LAK on r2SCAN geometries run on a-InGaZnO4 obtained at a quenching rate of 270 K ps⁻¹, Zn atom (bonded to 3 O; 3.95 Å from the defect) at an O vacancy (charge 0; the missing O was bonded to 1 Ga and 2 Zn; nearest metals Ga at 1.5 Å, Zn at 1.7 Å, Zn at 1.9 Å, Ga at 2.7 Å and Ga at 2.7 Å) (remark: such values missed their lab check; a learned potential made the glass; includes a lasting rearrangement of the glass) finished: nuclear quadrupole coupling constant C_Q of ⁶⁷Zn = -51.7 MHz